{"compound": "Cu3GeO4", "system": "(010) film, about 11 Å thick (on the ordered crystal's own axes), with S for the outermost O", "method": "DFT (PBEsol)", "calculated energy band gap [eV]": 0.00}